α-cristobalite SiO₂(101) slab terminated with F at an areal density of 4.9 nm⁻², etch step (*O)3SiF + H2O(g) → (*O)2SiF(OH) + *OH (H2O breaking the Si-O back bond), in-plane cell area of 1.63 nm² by r2SCAN+rVV10 (remark: charges from the smooth valence density) -> Bader charge of the reacting Si atom at the transition state 3.26 e, Bader charge of the reacting H atom at the transition state 0.68 e
amorphous Si₃N₄ film surface with NH₂ and NH site densities of 4.3 and 4.3 nm⁻², respectively, reaction N-[C2H6ClSi]* + Hf(NMe2)4 → N-Hf(NMe2)3* + [C2H6ClSi]NMe2 (Hf(NMe2)4 = tetrakis(dimethylamido)hafnium) at a full inhibitor layer of dichlorodimethylsilane (bound by SiMe2Cl2 + H* → SiC2H6Cl* + HCl; 2.6 per nm²), less one molecule per cell,, supercell area of 1.16 nm² by r2SCAN+rVV10 (remark: an unconfirmed saddle; one patch of a glass that a learned potential made; the slab has a lower form) -> Bader charge of the reacting Si atom at the transition state 2.95 e, Bader charge of the reacting Hf atom at the transition state 2.43 e